Computed values

With PET-OMat-S (machine-learned potential), we obtain for Rb₂AgInBr₆ (Fm3̄m) ((001) in-plane biaxial strain of +2.4%, no out-of-plane cell relaxation) a strain energy of 5.397 meV/atom and a mean in-plane stress σ∥ (positive = tensile) of 0.875 GPa.
With HSE06@PBE, we obtain for Na₂HPO₄ (disodium hydrogen phosphate) (P2₁) a calculated minimum vertical band gap of 6.900 eV.
Calculations on ZrO2 (Pca21) (-0.5% biaxial strain in the (001) plane) with CHGNet 0.3.0 (machine-learned potential) yield a strain energy of 0.532 meV/atom and a mean in-plane stress σ∥ (positive = tensile) of -1.470 GPa.
Calculations on Si₁₁C (Pm) (biaxially strained by +1% in the (001) plane) with Tersoff (force field) yield a strain energy of 2.416 meV/atom and a mean in-plane stress σ∥ (positive = tensile) of 2.171 GPa.